transition-state theory on optB88-vdW//r2SCAN+rVV10 run on clean Cu(100) surface, reaction Ru(tmm)(CO)3 → Ru(tmm)(CO)2* + CO* (Ru(tmm)(CO)3 = tricarbonyl(trimethylenemethane)ruthenium) at a full inhibitor layer of (dimethylamino)trimethylsilane (bound by SiMe3(NMe2) → SiC5H14N* + ½ H2; 2.0 per nm²), less one molecule per cell,, lateral cell area 1.01 nm², under 10 Pa of gas (remark: not checked against measurements; with estimated vibrations) finished: Arrhenius activation energy for reaction from the adsorbed state (250 °C) = 0.28 eV, log k (base 10, k in s⁻¹) for the surface reaction from the adsorbed state at 250 °C = 10.4, log10 of the back-reaction rate constant in s⁻¹ at 250 °C = 4.9, log10 of the one-way (forward) rate per site in s⁻¹ at 250 °C, with no reverse reaction = 4.1
rev-vdW-DF2//r2SCAN+rVV10 run on clean W(110) surface, reaction WCl5 → WCl4* + Cl* at a full inhibitor layer of butanethiol (bound by BuSH → C4H9S* + ½ H2; 6.1 per nm²), in-plane cell area 1.48 nm² (remark: not checked against measurements; the inhibitors move aside, over an unknown barrier) finished: ΔEr for forming the adsorbed products from the non-interacting reactants = 0.77 eV
transition-state theory on rev-vdW-DF2//r2SCAN+rVV10 run on a-Si2N2O with NH2, OH and NH surface densities of 1.7, 3.4 and 3.4 nm⁻², reaction O-H* + Hf(MeCp)2Me(OMe) → O-Hf(MeCp)2(OMe)* + CH4 (Hf(MeCp)2Me(OMe) = methoxo(methyl)bis(methylcyclopentadienyl)hafnium), lateral cell area 1.18 nm², under 10 Pa of gas (remark: this method missed its lab check on sticking probabilities; its edge-sharing tetrahedra may be unusually reactive; one patch of a glass that a learned potential made; the slab has a lower form; with estimated vibrations) finished: log k (base 10, k in s⁻¹) for the surface reaction from the adsorbed state at 250 °C = 2.0
transition-state theory on rev-vdW-DF2//r2SCAN+rVV10 run on (0001) surface of wurtzite CoO bearing 5.7 bridging OH groups per square nanometre, representing cobalt native oxide, reaction C4H9O3P* + H* + H2O → BuPO3H2 + OH* at a full inhibitor layer of butylphosphonic acid (bound by BuPO3H2 → PC4H10O3* + H*; 2.8 per nm²), lateral cell area 1.40 nm², under 10 Pa of gas (remark: r2SCAN+rVV10 missed its lab check on layers' densities and losses; a higher saddle may lie on the way; an unconfirmed saddle; includes a rearrangement of the surface; this method nearly closes the oxide's gap; with estimated vibrations) finished: Arrhenius activation energy for reaction from the adsorbed state (250 °C) = 1.33 eV, log k (base 10, k in s⁻¹) for the surface reaction from the adsorbed state at 250 °C = 2.6
transition-state theory on r2SCAN+rVV10 run on (2×2)-O/Ru(0001) with 1/4 ML of O at hcp sites, reaction HfCl4 → HfCl3* + Cl* at a full inhibitor layer of (dimethylamino)trimethylsilane (bound by SiMe3(NMe2) → SiC3H9* + C2H6N*; 1.1 per nm²), less one molecule per cell,, lateral cell area 1.76 nm², under 10 Pa of gas (remark: not checked against measurements; the product can fall back, so it assumes a further step that takes 1 s; with estimated vibrations) finished: log10 of the net rate per site in s⁻¹ at 150 °C, ignoring competing reactions = -3.7, log10 of the net rate per site in s⁻¹ at 250 °C, ignoring competing reactions = -3.0, log10 of the net rate per site in s⁻¹ at 350 °C, ignoring competing reactions = -2.4
optB88-vdW//r2SCAN+rVV10 run on hexagonal-phase La2O3(0001) hydroxylated to 10.0 OH groups/nm², HfCl4 adsorbed on a full inhibitor layer of aniline (bound by aniline + OH* → C6H6N* + H2O; 3.3 per nm²), in-plane cell area 1.20 nm² (remark: not checked against measurements; the slab has a lower form; the surface has many forms, and lower ones may exist) finished: molecular E_ads, negative for exothermic adsorption = -0.75 eV
rev-vdW-DF2//r2SCAN+rVV10 run on bare amorphous Al2O3, HfCl4 adsorbed on a full inhibitor layer of aniline (bound by aniline → C6H6N* + H*; 2.7 per nm²), 1.11 nm² cell (remark: not checked against measurements; one patch of a glass that a learned potential made) finished: molecular E_ads, negative for exothermic adsorption = -1.04 eV
transition-state theory on rev-vdW-DF2//r2SCAN+rVV10 run on a-SiO2 with a surface OH coverage of 4.1 per nm², reaction O-H* + Al(iBu)3 → O-Al(iBu)2* + isobutane (Al(iBu)3 = triisobutylaluminium) at a full inhibitor layer of (dimethylamino)trimethylsilane (bound by SiMe3(NMe2) + H* → SiC3H9* + C2H7N; 2.8 per nm²), lateral cell area 1.45 nm², under 10 Pa of gas (remark: not checked against measurements; one patch of a glass that a learned potential made; the slab has a lower form; with estimated vibrations) finished: log10 of the net rate per site in s⁻¹ at 150 °C, ignoring competing reactions = -18.2, log10 of the net rate per site in s⁻¹ at 250 °C, ignoring competing reactions = -15.5, log10 of the net rate per site in s⁻¹ at 350 °C, ignoring competing reactions = -13.6
HSE06-D3(BJ)//r2SCAN+rVV10 run on a-HfO2 with a surface OH coverage of 6.7 per nm², reaction O-H* + ZrCl4 → O-ZrCl3* + HCl at a full inhibitor layer of aniline (bound by aniline + OH* → C6H6N* + H2O; 4.2 per nm²), in-plane cell area 1.19 nm² (remark: not checked against measurements; one patch of a glass that a learned potential made) finished: ΔE‡ relative to the separated reactants = 0.51 eV, reaction barrier from the adsorbed state = 1.23 eV, transition-state energy difference between the inhibited and uninhibited surfaces (inhibited − uninhibited, each at its best site) = 2.37 eV, ΔEr for forming the adsorbed products from the non-interacting reactants = -0.80 eV, net reaction energy with reactants and products at infinite separation = -0.51 eV
optB88-vdW//r2SCAN+rVV10 run on β-Si3N4(0001) with 6.0 OH and 6.0 NH per nm², carrying the product of Mo(cht)(CO)3 → Mo(cht)(CO)2* + CO, reaction Mo(cht)(CO)2* + H2 → MoH(CO)2(cht·H)*, 1.50 nm² cell (remark: not checked against measurements; an approximate top, which may be no true saddle; the precursor's own reaction is doubtful; the slab has a lower form) finished: reaction barrier from the adsorbed state = 1.32 eV, ΔE‡ relative to the separated reactants = 1.22 eV
transition-state theory on optB88-vdW//r2SCAN+rVV10 run on clean (100)-oriented TiC surface, tetrakis(dimethylamido)hafnium adsorbed on a full inhibitor layer of butanethiol (bound by BuSH → C4H9S* + H*; 2.5 per nm²), in-plane cell area 1.21 nm² (remark: not checked against measurements; with estimated vibrations) finished: Arrhenius activation energy of molecular desorption at 250 °C = 1.08 eV, log10 of the molecular desorption rate constant in s⁻¹ at 150 °C = 6.2, log10 of the molecular desorption rate constant in s⁻¹ at 250 °C = 8.7, log10 of the molecular desorption rate constant in s⁻¹ at 350 °C = 10.3
rev-vdW-DF2//r2SCAN+rVV10 run on hydroxylated monoclinic ZrO2(-111), with 4.5 bridging OH per nm², reaction O-H* + Zr(NMe2)4 → O-Zr(NMe2)3* + HNMe2 (Zr(NMe2)4 = tetrakis(dimethylamido)zirconium) at a full inhibitor layer of butanethiol (bound by BuSH + OH* → C4H9S* + H2O; 3.0 per nm²), less one molecule per cell,, 1.33 nm² cell (remark: not checked against measurements; an unconfirmed saddle; other bonds change too) finished: ΔE‡ relative to the separated reactants = -0.78 eV, reaction barrier from the adsorbed state = 0.38 eV, transition-state energy difference between the inhibited and uninhibited surfaces (inhibited − uninhibited, each at its best site) = 1.22 eV
rev-vdW-DF2//r2SCAN+rVV10 run on clean (100)-oriented TiN surface, reaction [CH3O]* + Mo(cht)(CO)3 → [CH3O]Mo(cht)(CO)2* + CO (Mo(cht)(CO)3 = tricarbonyl(cycloheptatriene)molybdenum) at a full inhibitor layer of trimethoxy(propyl)silane (bound by Si(nPr)(OMe)3 → SiC5H13O2* + CH3O*; 1.7 per nm²), in-plane cell area 1.78 nm² (remark: not checked against measurements; a spectator ligand has slipped on or left its metal) finished: ΔEr for forming the adsorbed products from the non-interacting reactants = 1.20 eV
HSE06-D3(BJ)//r2SCAN+rVV10 run on amorphous MoO3 with 4.1 OH per nm² (a model of molybdenum's native oxide), reaction C6H11O* + H2 → C6H12O + H* at a full inhibitor layer of 3-hexyne (bound by hexyne + H* → C6H11*; 2.7 per nm²), 1.46 nm² cell (remark: r2SCAN+rVV10 missed its lab check on layers' densities and losses; one patch of a glass that a learned potential made) finished: reaction barrier from the adsorbed state = 2.50 eV, ΔE‡ relative to the separated reactants = 2.38 eV, ΔEr for forming the adsorbed products from the non-interacting reactants = 0.93 eV, net reaction energy with reactants and products at infinite separation = 1.54 eV, desorption energy E_des of the gas-phase product = 0.61 eV
rev-vdW-DF2//r2SCAN+rVV10 run on bare Mo(110), AlCl3 adsorbed on a full inhibitor layer of aniline (bound by aniline → C6H6N* + ½ H2; 2.6 per nm²), 1.54 nm² cell (remark: not checked against measurements) finished: molecular E_ads, negative for exothermic adsorption = -1.62 eV
r2SCAN+rVV10 run on disordered RuO2 layer on Ru(0001), with 3.8 OH per nm² (a model of ruthenium's native oxide), reaction Ru(EtCp)2 → C14H17Ru* + H* (by C-H scission; Ru(EtCp)2 = bis(ethylcyclopentadienyl)ruthenium) at a full inhibitor layer of butylphosphonic acid (bound by BuPO3H2 + OH* → PC4H10O3* + H2O; 3.8 per nm²), less one molecule per cell,, 1.57 nm² cell (remark: an unconfirmed saddle; one patch of a glass that a learned potential made; the reference layer relaxed to a lower form) finished: atoms-in-molecules (AIM) charge of the reacting Ru atom at the transition state = 1.21 e, atoms-in-molecules (AIM) charge of the reacting O atom at the transition state = -1.16 e, atoms-in-molecules (AIM) charge of the reacting C atom at the transition state = -0.25 e, atoms-in-molecules (AIM) charge of the reacting H atom at the transition state = 0.60 e